HgCl2 (space group #62), biaxially strained by +3% in the (100) plane | rev-vdW-DF2 | energy difference ΔE with respect to the unstrained lattice 3.206 meV per atom
C4S6 (space group #14) | r2SCAN+D3(BJ) (remark: doubtful) | electron effective mass 1.31 m_0
zinc-blende Si0.5Ge0.5, [001] axis strained uniaxially by +1% | r²SCAN | electron effective mass 0.27 m_0
FrRb2Ag3Sb2 (space group #166) | BEEF-vdW | shear modulus (VRH average) 7.86 GPa | modulus of elasticity (Hill average) 20.11 GPa | C11 24.92 GPa | C12 8.22 GPa | C13 11.02 GPa
La2PtAs2 (space group #194) | LAK (remark: doubtful: it includes the strain energy of another functional's geometry) | enthalpy of formation -1.57 eV atom⁻¹
Heusler TiCo2Al, [001] axis strained uniaxially by +2% | PBEsol+DMFT | maximum PM-phase persistent d-shell moment 0.337 μB | highest instantaneous on-site magnetic moment of the d electrons 1.582 μB | quasiparticle mass enhancement 1/Z 1.638
MgHg3SeTe3 (space group P3m1) | M06-SX | electron effective mass 0.04 m_0
hexagonal ZnIn2S4 (space group P-3m1) | rev-vdW-DF2 (remark: doubtful: the gap is so narrow that the bands may be inverted) | orientationally averaged effective hole mass (harmonic average) 2.167 m_0